Calculated properties

[r2SCAN+rVV10] clean surface of amorphous Al2O3, reaction Al(OCH3)* + CH3OH(g) → Al(OCH3)2* + H* (on O) at a top Al atom (originally bonded to 3 O), 1.11 nm² cell (remark: not checked against measurements; one patch of a glass that a learned potential made): ligand uptake energy (negative = exothermic) = -2.59 eV
[HSE06-D3(BJ)//r2SCAN+rVV10] 5-coordinate surface site on α-AlF3(01-12), reaction Al* + F* + HCOOH(g) → Al(HCOO)* + HF(g) at a top Al atom (originally bonded to 5 F), 1.92 nm² cell (remark: not checked against measurements): ligand uptake energy (negative = exothermic) = -1.06 eV
[RPBE//r2SCAN+rVV10] clean surface of amorphous HfO2, reaction Hf* + CF3COOH(g) → Hf(CF3COO)* + H* (on O) at a top Hf atom (originally bonded to 5 O), 1.19 nm² cell (remark: not checked against measurements; one patch of a glass that a learned potential made): ligand uptake energy (negative = exothermic) = -1.64 eV